{"formula": "wurtzite AlP", "case": "V_P⁰ center, 36-atom supercell, P-rich conditions", "xc": "DFT-PBE", "remark": "doubtful: it includes the strain energy of another functional's geometry", "defect formation energy [eV]": 4.0}
{"formula": "hcp Ru", "case": "V_Ru⁰ center, 36-atom host supercell, chemical potentials taken from the elemental phases", "xc": "DFT-PBE", "defect formation energy [eV]": 2.8}
{"formula": "Ti3SnS8", "sg": "P-3m1", "case": "neutral Sn-on-S antisite (next to 3 Ti), 36-atom cell, from the pure elements", "xc": "PBE+D3(BJ)", "defect formation energy [eV]": 0.6}
{"formula": "OsRuAs4", "sg": "P2/m", "case": "neutral As vacancy (next to 1 As, 1 Os and 2 Ru), 24-atom cell, from the pure elements", "xc": "DFT-PBE", "defect formation energy [eV]": 3.4}
{"formula": "trigonal Mo₄S₅Se₃", "sg": "P3m1", "case": "Se_S⁰ center (site 5 of 5), 36-atom host supercell, chemical potentials taken from the elemental phases", "xc": "PBE+D3(BJ)", "defect formation energy [eV]": 0.5}
{"formula": "trigonal Ga₄AsSb₃", "sg": "P3m1", "case": "V_Ga⁰ center (site 3 of 4), 32-atom host supercell, chemical potentials taken from the elemental phases", "xc": "DFT-PBE", "defect formation energy [eV]": 1.9}
{"formula": "rhombohedral YSc₃AlN₅", "sg": "R3m", "case": "Nᵢ⁰ center, 30-atom host supercell, chemical potentials taken from the elemental phases", "xc": "AM05", "remark": "doubtful: it includes the strain energy of another functional's geometry", "defect formation energy [eV]": 2.3}
{"formula": "orthorhombic LiMg", "sg": "Amm2", "case": "V_Mg⁰ center, 32-atom supercell at -1.5% equibiaxial strain parallel to (101̄0), Li-rich growth conditions", "xc": "PBE+D3(BJ)", "remark": "doubtful: it includes the strain energy of another functional's geometry", "defect formation energy [eV]": 1.0}
{"formula": "SrLaCuO4", "sg": "I4mm", "case": "neutral O vacancy (next to 1 Cu and 1 La), 35-atom cell, from the pure elements", "xc": "DFT-PBEsol", "defect formation energy [eV]": 2.4}
{"formula": "trigonal InGaP₂", "sg": "P3m1", "case": "Inᵢ⁰ center, 32-atom host supercell, chemical potentials taken from the elemental phases", "xc": "AM05", "remark": "doubtful: it includes the strain energy of another functional's geometry", "defect formation energy [eV]": 3.2}
{"formula": "monoclinic In₃Cu₅O₄", "sg": "P2", "case": "Inᵢ⁰ center, 24-atom host supercell, chemical potentials taken from the elemental phases", "xc": "DFT-PBE", "defect formation energy [eV]": 0.3}
{"formula": "ferroelectric LiTaO₃", "case": "Li_Ta⁰ center, 40-atom host supercell, chemical potentials taken from the elemental phases", "xc": "DFT (LDA)", "remark": "doubtful: it includes the strain energy of another functional's geometry", "defect formation energy [eV]": 14.2}
{"formula": "LiTi2S4", "sg": "Fd-3m", "case": "neutral Ti-on-Li antisite, 28-atom cell, from the pure elements", "xc": "DFT-PBE", "remark": "doubtful: it includes the strain energy of another functional's geometry", "defect formation energy [eV]": 0.9}
{"formula": "monoclinic Bi₃SbTe₆", "sg": "Cm", "case": "Bi_Te⁰ center (site 4 of 6), 30-atom host supercell, chemical potentials taken from the elemental phases", "xc": "PBE+D3(BJ)", "defect formation energy [eV]": 0.7}
{"formula": "rhombohedral GaAl₃O₆", "sg": "R3", "case": "V_Al⁰ center (site 2 of 3), 40-atom host supercell, chemical potentials taken from the elemental phases", "xc": "DFT-PBEsol", "remark": "doubtful", "defect formation energy [eV]": 12.2}
{"formula": "MnP-type PdSi", "sg": "Pnma", "case": "Pdᵢ⁰ center, 32-atom supercell, Si-rich conditions", "xc": "PET-OMat-S (machine-learned potential)", "defect formation energy [eV]": 2.0}
{"formula": "trigonal TaWMo₅P₇", "sg": "P3m1", "case": "V_Mo⁰ center (site 4 of 5), 42-atom host supercell, chemical potentials taken from the elemental phases", "xc": "PET-OMat-S (machine-learned potential)", "defect formation energy [eV]": 2.4}
{"formula": "PtCuAsS2", "sg": "Cmc21", "case": "neutral S vacancy (next to 1 As, 2 Cu and 1 Pt), 30-atom cell, from the pure elements", "xc": "DFT-PBEsol", "defect formation energy [eV]": 2.1}
{"formula": "hexagonal close-packed Zn", "case": "Znᵢ⁰ center, 36-atom host supercell, chemical potentials taken from the elemental phases", "xc": "SevenNet-0 (machine-learned potential)", "defect formation energy [eV]": 1.0}
{"formula": "monoclinic VPO₅", "sg": "C2/m", "case": "Vac_V⁰ center, 28-atom host supercell, chemical potentials taken from the elemental phases", "xc": "DFT-PBEsol", "remark": "doubtful", "defect formation energy [eV]": 11.8}
{"formula": "monoclinic ZrS₂", "sg": "P2₁/c", "case": "Cuᵢ⁰ center, 24-atom supercell, S-rich conditions", "xc": "DFT-PBE", "remark": "doubtful: it includes the strain energy of another functional's geometry", "defect formation energy [eV]": 0.5}
{"formula": "orthorhombic ZrTa₂C₃", "sg": "Pmmm", "case": "V_C⁰ center (site 4 of 4), 24-atom host supercell, chemical potentials taken from the elemental phases", "xc": "DFT-r2SCAN", "remark": "doubtful: it includes the strain energy of another functional's geometry", "defect formation energy [eV]": 0.5}
{"formula": "tetragonal Sr₂RuNbO₆", "sg": "I4/m", "case": "V_Sr⁰ center, 30-atom host supercell, chemical potentials taken from the elemental phases", "xc": "MS2", "remark": "doubtful: it includes the strain energy of another functional's geometry", "defect formation energy [eV]": 5.1}
{"formula": "CsLaZnTe3", "sg": "Cmcm", "case": "neutral Te-on-Zn antisite, 36-atom cell, from the pure elements", "xc": "DFT-PBE", "defect formation energy [eV]": 1.9}